Within LDA, HfZr5Rh4Cu2 [I4mm] (+4.5% biaxial strain in the (110) plane, other dimensions held) is found to have a density of states N(E) averaged over approximately E$_F$ ± 0.4 eV of 0.960 states/eV per atom.
Within PBEsol, TiSnSe$_2$Te$_2$ [#12] (in the HfSnSe$_2$Te$_2$ lattice) (remark: without LO-TO splitting) is found to have a highest phonon wavenumber at q = 0 (without LO–TO splitting) of 238 cm-1.